{"compound": "(113) LaFeAsO surface", "space_group": "P4/nmm, tetragonal", "system": "terminated by Fe2As1.5 (out of Fe2As2) over La, from the bulk band edges", "method": "HSE06", "surface electron affinity [eV]": 2.97}